| Formula | Space group | Functional | Result |
|---|---|---|---|
| LiPrSn | P6<sub>3</sub>mc | DFT (r2SCAN) | ħω_p 1.57 eV; √⟨v_F²⟩ 3.57 ×10⁵ m/s; ρ<sub>0λ</sub> product 77.8 ×10⁻¹⁶ Ω m²; min. plasma freq. 1.38 eV; maximum plasma energy ħω_p 1.66 eV; product of resistivity and electron mean free path along the most favourable axis 72.7 ×10⁻¹⁶ Ω m² |
| Ag2SnAsS4 | P1 | DFT (r2SCAN) | maximum ρλ over the transport axes 52.8 ×10⁻¹⁶ Ω m² |